Within r2SCAN+rVV10, RuNaCl₆ [R-3m] is found to have a magnitude of e²qQ/h at the Ru site of 9.85 MHz, a highest nuclear quadrupole resonance frequency of ruthenium of 2.95 MHz, a main component Vzz of the EFG tensor at Cl of 18.8 ×10²¹ V/m², a chlorine electric field gradient (EFG) asymmetry parameter of 0.12, a magnitude of e²qQ/h at the Cl site of 37.2 MHz and a highest nuclear quadrupole resonance frequency of chlorine of 18.7 MHz.
Y₅Sb₄S [I4/m] was studied in r2SCAN+rVV10, where its magnitude of e²qQ/h at the S site equals 1.41 MHz and its highest nuclear quadrupole resonance frequency of sulfur equals 0.707 MHz.
Sc4Ni2InSi4 [C2/m] was studied in r2SCAN, where its magnitude of e²qQ/h at the In site equals 74.8 MHz and its highest nuclear quadrupole resonance frequency of indium equals 11.8 MHz.
C₁₅H₁₂ClNO₂ [C2] was studied in r2SCAN+rVV10, where its magnitude of e²qQ/h at the Cl site equals 69.0 MHz and its highest nuclear quadrupole resonance frequency of chlorine equals 34.6 MHz.
Within r2SCAN, CoMnMo [Imma] is found to have a magnitude of e²qQ/h at the Mn site of 16.3 MHz, a highest nuclear quadrupole resonance frequency of manganese of 4.76 MHz, a main component Vzz of the EFG tensor at Co of 2.06 ×10²¹ V/m², a cobalt electric field gradient (EFG) asymmetry parameter of 0.18, a magnitude of e²qQ/h at the Co site of 20.9 MHz and a highest nuclear quadrupole resonance frequency of cobalt of 4.47 MHz.
InIrSr [Pnma] was studied in r2SCAN, where its magnitude of e²qQ/h at the In site equals 88.9 MHz and its highest nuclear quadrupole resonance frequency of indium equals 14.3 MHz.
MnBaSe₃ [C2/c] was studied in r2SCAN+rVV10, where its magnitude of e²qQ/h at the Mn site equals 11.2 MHz and its highest nuclear quadrupole resonance frequency of manganese equals 3.13 MHz.
Ru₂BiLuO₇ [Imma] was studied in r2SCAN, where its magnitude of e²qQ/h at the Bi site equals 101 MHz and its highest nuclear quadrupole resonance frequency of bismuth equals 15.8 MHz.
Within r2SCAN, ZnCaGe [Pnma] is found to have a magnitude of e²qQ/h at the Zn site of 9.75 MHz, a highest nuclear quadrupole resonance frequency of zinc of 2.92 MHz, a main component Vzz of the EFG tensor at Ge of -4.11 ×10²¹ V/m², a germanium electric field gradient (EFG) asymmetry parameter of 0.99, a magnitude of e²qQ/h at the Ge site of 19.5 MHz and a highest nuclear quadrupole resonance frequency of germanium of 2.98 MHz.
Within r2SCAN, NbMgLaBaO₆ [F-43m] is found to have a magnitude of e²qQ/h at the O site of 2.02 MHz and a highest nuclear quadrupole resonance frequency of oxygen of 0.606 MHz.
Within r2SCAN, Ru₂NbZr [P4/mmm] is found to have a magnitude of e²qQ/h at the Nb site of 2.08 MHz, a highest nuclear quadrupole resonance frequency of niobium of 0.347 MHz, a main component Vzz of the EFG tensor at Ru of 0.70 ×10²¹ V/m², a ruthenium electric field gradient (EFG) asymmetry parameter of 0.00, a magnitude of e²qQ/h at the Ru site of 7.84 MHz and a highest nuclear quadrupole resonance frequency of ruthenium of 2.35 MHz.
YbN₂H₄ [I4₁/amd] was studied in r2SCAN, where its magnitude of e²qQ/h at the H site equals 0.249 MHz and its highest nuclear quadrupole resonance frequency of hydrogen equals 0.192 MHz.
Bi₂YbCaK₂ [P-4m2] was studied in r2SCAN+rVV10, where its magnitude of e²qQ/h at the Ca site equals 1.15 MHz, its highest nuclear quadrupole resonance frequency of calcium equals 0.246 MHz, its main component Vzz of the EFG tensor at Bi equals 9.60 ×10²¹ V/m², its bismuth electric field gradient (EFG) asymmetry parameter equals 0.08, its magnitude of e²qQ/h at the Bi site equals 98.0 MHz and its highest nuclear quadrupole resonance frequency of bismuth equals 16.3 MHz.
Within r2SCAN+U, CaMnTeO6 [P312] is found to have a magnitude of e²qQ/h at the O site of 5.87 MHz and a highest nuclear quadrupole resonance frequency of oxygen of 1.58 MHz.
Within r2SCAN+rVV10, Nb₃BiTe₃ [P6₃/m] is found to have a magnitude of e²qQ/h at the Nb site of 27.4 MHz, a highest nuclear quadrupole resonance frequency of niobium of 4.22 MHz, a main component Vzz of the EFG tensor at Te of -6.25 ×10²¹ V/m² and a tellurium electric field gradient (EFG) asymmetry parameter of 0.17.
Within r2SCAN+rVV10, Ga₂Zn₂Sr₂Ba [R-3m] is found to have a magnitude of e²qQ/h at the Sr site of 17.2 MHz, a highest nuclear quadrupole resonance frequency of strontium of 2.87 MHz, a main component Vzz of the EFG tensor at Zn of 8.17 ×10²¹ V/m², a zinc electric field gradient (EFG) asymmetry parameter of 0.00, a magnitude of e²qQ/h at the Zn site of 24.1 MHz and a highest nuclear quadrupole resonance frequency of zinc of 7.23 MHz.
Ru₅CrSc₂B₂ [P4/mbm] was studied in r2SCAN, where its magnitude of e²qQ/h at the Cr site equals 2.93 MHz, its highest nuclear quadrupole resonance frequency of chromium equals 1.47 MHz, its main component Vzz of the EFG tensor at B equals 0.04 ×10²¹ V/m², its boron electric field gradient (EFG) asymmetry parameter equals 0.59, its magnitude of e²qQ/h at the B site equals 0.040 MHz and its highest nuclear quadrupole resonance frequency of boron equals 0.021 MHz.
Within r2SCAN, CuTiSi [P-62m] is found to have a magnitude of e²qQ/h at the Cu site of 1.64 MHz and a highest nuclear quadrupole resonance frequency of copper of 0.833 MHz.
Within r2SCAN, ZrTlRb₂OF₅ [I4mm] is found to have a magnitude of e²qQ/h at the O site of 2.04 MHz and a highest nuclear quadrupole resonance frequency of oxygen of 0.611 MHz.
Within r2SCAN, BaCaPd2In2 [P-3m1] is found to have a magnitude of e²qQ/h at the Ca site of 2.53 MHz, a highest nuclear quadrupole resonance frequency of calcium of 0.543 MHz, a main component Vzz of the EFG tensor at Pd of 4.32 ×10²¹ V/m², a palladium electric field gradient (EFG) asymmetry parameter of 0.00, a magnitude of e²qQ/h at the Pd site of 69.0 MHz and a highest nuclear quadrupole resonance frequency of palladium of 20.7 MHz.
Within r2SCAN+U, WTaSr₂O₆ [Fm-3m] is found to have a magnitude of e²qQ/h at the O site of 1.41 MHz and a highest nuclear quadrupole resonance frequency of oxygen of 0.422 MHz.
Zn₂Cu₃Ca [P6/mmm] was studied in r2SCAN, where its magnitude of e²qQ/h at the Cu site equals 20.6 MHz, its highest nuclear quadrupole resonance frequency of copper equals 10.7 MHz, its main component Vzz of the EFG tensor at Zn equals -4.32 ×10²¹ V/m², its zinc electric field gradient (EFG) asymmetry parameter equals 0.00, its magnitude of e²qQ/h at the Zn site equals 12.7 MHz and its highest nuclear quadrupole resonance frequency of zinc equals 3.82 MHz.
Within r2SCAN, Al₂CoZr₃Hf₃ [P-62m] is found to have a magnitude of e²qQ/h at the Zr site of 37.4 MHz, a highest nuclear quadrupole resonance frequency of zirconium of 10.9 MHz, a main component Vzz of the EFG tensor at Co of 9.72 ×10²¹ V/m², a cobalt electric field gradient (EFG) asymmetry parameter of 0.00, a magnitude of e²qQ/h at the Co site of 98.7 MHz and a highest nuclear quadrupole resonance frequency of cobalt of 21.1 MHz.
Within r2SCAN, KBeCmF₆ [P2₁/m] is found to have a magnitude of e²qQ/h at the Be site of 0.086 MHz and a highest nuclear quadrupole resonance frequency of beryllium of 0.049 MHz.